| Crystal | System | Method | Remark | E_ads of the molecule (negative = bound) [eV] |
|---|---|---|---|---|
| amorphous SiO2 with 4.1 OH per nm² | (ethylcyclopentadienyl)(pyrrolyl)ruthenium adsorbed on a full inhibitor layer of acetic acid (bound by AcOH + OH* → C2H3O2* + H2O; 3.4 per nm²), less one molecule per cell,, 1.45 nm² cell | ωB97M-V//r2SCAN+rVV10 | not checked against measurements; one patch of a glass that a learned potential made; the slab has a lower form | -1.05 |
| amorphous Si3N4 film surface with NH2 and NH site densities of 4.3 and 4.3 nm⁻², respectively | bis(cyclopentadienyl)dihydridomolybdenum adsorbed on a full inhibitor layer of acetylacetone (enol) (bound by Hacac + NH2* → C5H7O2* + NH3; 3.4 per nm²), less one molecule per cell,, simulation cell cross-section 1.16 nm² | optB88-vdW//r2SCAN+rVV10 | not checked against measurements; one patch of a glass that a learned potential made; the slab has a lower form | -0.93 |
| bare Ru(0001) | bis(ethylcyclopentadienyl)ruthenium adsorbed on a full inhibitor layer of benzaldehyde (bound by benzaldehyde → C7H5O* + ½ H2; 2.5 per nm²), less one molecule per cell,, 1.57 nm² cell | optB88-vdW//r2SCAN+rVV10 | not checked against measurements | -1.34 |
| bare tungsten(110) | HfCl4 adsorbed on a full inhibitor layer of acetic acid (bound by AcOH → C2H3O2* + ½ H2; 7.4 per nm²), simulation cell cross-section 1.48 nm² | rev-vdW-DF2//r2SCAN+rVV10 | not checked against measurements | -0.80 |
| amorphous HfO2 with 6.7 OH/nm² | tetrakis(dimethylamido)hafnium adsorbed on a full inhibitor layer of trimethoxy(propyl)silane (bound by Si(nPr)(OMe)3 + H* → SiC5H13O2* + CH4O; 2.5 per nm²), simulation cell cross-section 1.19 nm² | ωB97M-V//r2SCAN+rVV10 | not checked against measurements; one patch of a glass that a learned potential made | -0.78 |